First-principles data

| Compound | Symmetry | System | Theory | Remark | VBM depth below vacuum [eV] |
|---|---|---|---|---|---|
| MnK2Cl4Br2 | I4/mmm | (101) slab, 22.6 Å thick film | PBEsol | - | 6.28 |
| BaCs2I4 | C2/m | (010) slab, 7.6 Å thick film | PBEsol | - | 5.25 |
| SnMgAt4 | C2/m | 2D sheet, 2L | rVV10 | - | 5.36 |
| HgFr2F2Cl2 | I4/mmm | (100) slab, 9.9 Å thick film | HISS | - | 6.98 |
| HgCd3S2Se2 | R3m | (11-20) slab, 8.4 Å thick film | LDA | - | 5.83 |
| GaAl2Sb3 | Cc | (010) surface, 6.5 Å film | HSE06 | - | 5.24 |
| Sn2CaS5 | Pmmn | 2D sheet, 3L | optB88-vdW | - | 6.59 |
| BiCaO2Cl | P21/m | (010) slab, 6.1 Å thick film | vdW-DF3-opt1 | - | 5.62 |
| AlRu2LaO6 | Pmn21 | (110) slab, 8.9 Å thick film | r2SCAN | - | 4.00 |
| AuAg3Se2 | R32 | (10-10) slab, 8.4 Å thick film | PBEsol | - | 5.38 |
| BiSb3S3Te3 | - | 2D sheet | HSE06 | doubtful | 5.44 |
| wolframite-type GaTaO4 | P2/c | (001) surface, 5.0 Å film | LDA | - | 7.13 |
| Cs2Ni3S4 | Fmmm | (110) surface, 5.0 Å film | HSE06 | doubtful: the cells may differ in a second way, such as a distortion that only some of them made, so their differences needn't come from the stated change | 3.35 |
| In6TeS3Se2 | Cm | 2D sheet, 1L | PBE0@PBE | doubtful | 6.72 |
| TiHf3S4Se4 | Cm | 2D sheet, 1L | HSE03 | - | 6.10 |
| CuBa2LiP2 | P-6m2 | (11-20) slab, 8.6 Å thick film | HSE06 | - | 3.24 |
| VCuK2Se4 | Fddd | (100) slab, 5.5 Å thick film | HSE06 | - | 4.28 |
| Ga4NP3 | P3m1 | (11-20) slab, 9.2 Å thick film | PBEsol | - | 5.31 |
| LiCsSeO4 | F-43m | (110) slab, 14.4 Å thick film | TM | - | 6.45 |
| SnLiBr3 | R3c | (11-20) slab, 10.8 Å thick film | rev-vdW-DF2 | - | 6.58 |
| CsLaTe2 | R-3m | (11-20) surface, 4.7 Å film | HSE06 | - | 5.30 |
| ScNaGe2O6 pyroxene | - | (001) slab, 10.7 Å thick film | r2SCAN | - | 6.16 |
| In2GaAsSb2 | I-4m2 | (100) surface, 11.0 Å film | r2SCAN+D3(BJ) | - | 4.72 |
| Mg2GeSiO6 | P21/c | (010) slab, 10.1 Å thick film | r2SCAN | - | 6.59 |